Calculated properties

compound	system	method	new Ga-O bond length in the product [angstrom]	new H-O bond length in the product [angstrom]
(101)-oriented alpha-cristobalite SiO<sub>2</sub> with a silanol number of 4.9 OH/nm2 (all single silanols)	reaction O-GaEt2* + H2O2 → O-GaEt(OOH)* + C2H6 (co-reactant's ligand exchange; following O-H* + GaEt3 → O-GaEt2* + C2H6; the grafted Ga is bonded to one O and one OH of the surface), 1.63 nm² cell	r2SCAN+rVV10	1.87	0.98